Q: What does OFR2 give for an isolated sheet of MnPd₂O₆ [P3̄1m] (2-layer-thick film)?
A: The magnetization M is 0.33 Bohr magnetons per atom.

Task: estimate the r2SCAN result for Pt₅PdZn₄ (101) [P4/mmm] (11.1 Å slab).
Answer: ⟨dNN⟩ 2.599 Å, distance between the top and bottom atomic planes of the slab 10.52 Å and minimum atomic pair distance r_min 2.535 Å

Task: estimate the HSE06 result for Pd₄Au₃Sn [I4/mmm].
Answer: density of states within about 0.2 eV of the Fermi energy 0.298 states/eV per atom

Q: What does r2SCAN give for the (010) surface of Ru2Co2NiAl5 [Amm2] (8.1 Å film)?
A: The E_surf is 2.36 J/m2.

Q: What does PET-OMAD-S+D3(BJ) (machine-learned potential) give for Bi₂Te₂S [C2/m]?
A: The bulk modulus B0 is 46 GPa.

Q: What does LDA give for Sc₅Ir₄Pd [P4/mmm] (remark: doubtful: it includes the strain energy of another functional's geometry)?
A: The enthalpy of formation is -1.05 eV atom⁻¹.

Q: What does r2SCAN+SOC give for Sc₄AsSe₄ [I4/m]?
A: The density of states within about 0.4 eV of the Fermi energy is 0.332 states/eV per atom.

Task: estimate the PET-OMat-S+D3(BJ) (machine-learned potential) result for ordered Sr₀.₅Ca₁.₅Si₀.₅Ge₀.₅ [Pm].
Answer: shear modulus (VRH average) 22.98 GPa, Young's modulus E in the Hill approximation 57.14 GPa, highest Γ-point phonon frequency of the simulation cell 259.7 cm⁻¹, ΔH_mix relative to SrCa₃Ge₂ (Pmc21) and SrCa₃Si₂ (Pmc21) 0.285 meV atom⁻¹, Poisson's ratio (Voigt–Reuss–Hill average) 0.243 and polycrystalline longitudinal sound velocity 4.714 km/s

Task: estimate the PBEsol result for Ta₆Nb (101̄0) [R3̄] (10.6 Å slab).
Answer: WF 4.45 eV

Q: What does r2SCAN+D3(BJ) give for ordered Zr₀.₅Hf₀.₅S₁.₅Te₀.₂₅Se₀.₂₅ [Cm]?
A: The crystal density is 5.385 g/cm^3, the ⟨dNN⟩ is 2.576 Å, the a-axis length is 25.29 Å, the unit-cell edge length b is 3.693 Å, the c is 6.402 Å and the interaxial angle β in the conventional cell is 104.6 deg.

Q: What does r2SCAN give for Ca₃Hf₂SnN₆ [C2/m]?
A: The enthalpy of formation is -1.43 eV atom⁻¹.

Q: What does r2SCAN+SOC give for MoIr₂ (001) [I4₁/amd] (17.3 Å slab)?
A: The WF is 5.00 eV.

Task: estimate the PBEsol result for the (100) surface of Ti6IrCo [I4/mmm] (4.3 Å film).
Answer: E_surf 1.99 J/m2

Task: estimate the HSE06 result for Y₃PdAg₂ (112̄0) [P3̄m1] (5.0 Å slab).
Answer: WF 3.07 eV

Task: estimate the HSE06 result for MoSe₂ [Pa3̄].
Answer: magnetization M 0.67 Bohr magnetons per atom

Q: What does HSE06 give for a Cr_Ti center in corundum-type Ti₂O₃ [R3̄c] (with 12.5% chromium)?
A: The total spin moment per cell is 2 μ_B and the largest local magnetic moment (spin contribution) is 2.545 μ_B.

Q: What does HSE06 give for WCr₃ (110) [Fm3̄m] (10.3 Å slab)?
A: The density of states within about 0.2 eV of the Fermi energy is 0.548 states/eV per atom.

Task: estimate the MACE-MPA-0 (machine-learned potential) result for a Sn_Cu center (site 2 of 2) in Cu₃AsS₄ [Pmn2₁] (substituted fraction x = 1/12).
Answer: substitution energy 0.26 eV

Task: estimate the BEEF-vdW result for a Mn_Fe center in FePt₂Ni [P4/mmm] (substituted fraction x = 1/8) (remark: doubtful: it includes the strain energy of another functional's geometry).
Answer: substitution energy -0.55 eV

Task: estimate the r2SCAN+D4 result for a neutral V_Se center (site 1 of 2) in ordered Cd₀.₇₅Zn₀.₂₅Se₀.₅Te₀.₅ [R3m] (pure-element reservoirs, 32-atom supercell).
Answer: formation energy E_f 3.30 eV

Task: estimate the PBEsol result for BaSrO2 [Cmmm].
Answer: enthalpy of formation -2.61 eV atom⁻¹

Task: estimate the PBEsol result for TiAuAl (110) [F4̄3m] (10.7 Å slab).
Answer: E_surf 1.96 J/m2

Task: estimate the r2SCAN result for a (001)-oriented film of NbV₂Ga₂ (thickness ≈ 10 Å, indexed as {110} in the underlying tetragonal cell, Ta substituted for the outermost V) (remark: doubtful: the cells may be in different spin or electronic states, so their differences needn't come from the stated change).
Answer: density of states within about 0.2 eV of the Fermi energy 0.761 states/eV per atom

Task: estimate the WC result for Pt₂NiZn (100) [I4/mmm] (9.7 Å slab).
Answer: density of states within about 0.2 eV of the Fermi energy 0.949 states/eV per atom, spin polarization around the Fermi energy -56.17 % and largest local magnetic moment (spin contribution) 0.744 μ_B

Q: What does r2SCAN give for Pd₃Au₂Al (010) [Cmmm] (6.2 Å slab)?
A: The ⟨dNN⟩ is 2.658 Å, the distance between the top and bottom atomic planes of the slab is 4.322 Å and the minimum atomic pair distance r_min is 2.595 Å.

Q: What does HSE06 give for the (110) surface of Ta5Nb3 [P4/mmm] (4.6 Å film)?
A: The calculated energy band gap is 0.00 eV.

Q: What does HSE06 give for a (100)-oriented film of Fe₂CoPdNi₂ (thickness ≈ 11 Å, indices referred to the ordered cell, Ir substituted for the outermost Ni)?
A: The calculated energy band gap is 0.00 eV.

Task: estimate the HSE06 result for Ru₂ZnAl₃ (101) [P4/mmm] (11.7 Å slab) (remark: doubtful: it includes the strain energy of another functional's geometry).
Answer: E_surf 2.41 J/m2

Q: What does PBEsol give for a neutral Oᵢ center in Sr₃IrN₃ [P6₃/m] (28-atom supercell)?
A: The density of states within about 0.4 eV of the Fermi energy is 0.579 states/eV per atom.

Q: What does PET-OMat-S (machine-learned potential) give for the (100) surface of YbCuAs2 [P4/nmm] (7.8 Å film)?
A: The E_surf is 1.06 J/m2.

Task: estimate the PET-OMat-S (machine-learned potential) result for PtSSe [R3̄m] (remark: doubtful: it includes the strain energy of another functional's geometry).
Answer: enthalpy of formation -0.35 eV atom⁻¹

Task: estimate the SevenNet-0 (machine-learned potential) result for a Fe_V center (site 2 of 4) in ZrNb₃V₈ [P3m1] (substituted fraction x = 1/24).
Answer: substitution energy -0.69 eV